| crystal | symmetry | case | method | remark | result |
|---|---|---|---|---|---|
| orthorhombic AlGaV4B4 | Cmmm | using the Mn4GaAlB4 cell parameters | WC | - | DOS near EF (about ±0.2 eV) 0.843 states/eV per atom |
| Li2FeTe2 | P-4m2 | - | DFT (PBEsol) | not the ground state | calculated E_gap 0.0 eV |
| Sb4Se3Te3 | - | sheet | DFT (r2SCAN) | doubtful | VBM depth below vacuum 5.1 eV |
| orthorhombic Nb2TaP3 | Imm2 | - | DFT (PBEsol) | - | a-axis lattice constant 3.314 Å; lattice parameter b 3.315 Å; unit-cell parameter c 33.90 Å; theoretical density 8.198 g/cc; average nearest-neighbour interatomic distance 2.516 Å; min. P–1NN distance 2.513 Å |